With DFT (r2SCAN), we obtain for monoclinic CdPO₂Cl [P2₁/m, #11] a cell volume per atom of 16.4 Å³ per atom.